{"formula": "zinc-blende InP", "sg": "F-43m", "case": "N(P) center, charge 0", "xc": "DFT (r2SCAN)", "remark": "such values missed their lab check, which had only other elements; one k-point can split like atoms by about 0.3 eV", "In 3d ΔBE (initial state, defective minus perfect crystal, 4-atom average at 2.2 Å from the defect center) [eV]": 0.26, "P 2p ΔBE (initial state, defective minus perfect crystal, 11-atom average at 4.1 Å from the defect center) [eV]": 0.00, "In 3d ΔBE (initial state, defective minus perfect crystal, 4-atom average at 4.9 Å from the defect center) [eV]": -0.05}
{"formula": "bixbyite In2O3", "case": "Mg(In)–Vac(O) pair, charge +1, on the In site with 6 O at 2.13 to 2.23 Å", "xc": "DFT (r2SCAN)", "remark": "such values missed their lab check, which had only other elements", "initial-state shift in In 3d core-electron binding energy (ΔCEBE) from its perfect-crystal value, for a single atom 2.8 Å from the defect center [eV]": 0.61, "initial-state In 3d core-level binding-energy shift relative to the perfect crystal (single atom 3.3 Å from the defect center, lower value of the 2 inequivalent sites at that distance) [eV]": 0.77, "initial-state In 3d core-level shift (CLS, binding-energy scale) from pristine bulk for one atom in the shell 3.3 Å from the defect center, higher in value of the shell's 2 site classes [eV]": 0.88, "initial-state shift in In 3d core-electron binding energy (ΔCEBE) from its perfect-crystal value, for a single atom 3.6 Å from the defect center [eV]": 0.27, "initial-state shift in In 3d core-electron binding energy (ΔCEBE) from its perfect-crystal value, for a single atom 4.0 Å from the defect center [eV]": 0.20, "initial-state shift in In 3d core-electron binding energy (ΔCEBE) from its perfect-crystal value, for a single atom 4.1 Å from the defect center [eV]": 0.11}